Compound, Symmetry, Functional, Remark, Energy of mixing from CuGaBr4 and CuGaI4 in the C2/m structure [meV/atom]
monoclinic Br3CuGaI, #8, LDA, doubtful: it includes the strain energy of another functional's geometry, 14.33
monoclinic Br2CuGaI2, #12, LDA, doubtful: it includes the strain energy of another functional's geometry, 5.168